First-principles data

- a 4-layer stack of WS2 in AbA BcB CaC AbA stacking, sites lettered from the bottom, anions in capitals, doped by two symmetric gates, carriers at 300 K, atoms held fixed: r2SCAN+rVV10 (remark: not checked against measurements) fractional carrier population of layer 1 from the bottom at a p-type doping of 3×10¹³ cm⁻² 0.13, fractional carrier population of layer 2 from the bottom at a p-type doping of 3×10¹³ cm⁻² 0.28, fractional carrier population of layer 3 from the bottom at a p-type doping of 3×10¹³ cm⁻² 0.35, fractional carrier population of layer 4 from the bottom at a p-type doping of 3×10¹³ cm⁻² 0.23, fractional carrier population of layer 1 from the bottom at a p-type doping of 1×10¹³ cm⁻² 0.07, fractional carrier population of layer 2 from the bottom at a p-type doping of 1×10¹³ cm⁻² 0.30